Formula & System & Functional & Solution energy of Si on the C site [eV] & Enthalpy of solution of Si substituting for C at the solubility limit [eV] & Misfit volume of substitutional silicon on the carbon sublattice [Å³] \\
\hline
MAX-phase CGaTi₂ & Si in dilute solid solution & r²SCAN & 1.78 & 3.08 & 12.3 \\